{"formula": "(100) AgZn2AlSe4 surface", "sg": "I-42m", "case": "14.4 Å film", "xc": "DFT (PBEsol)", "ionization potential (IP) [eV]": 5.77}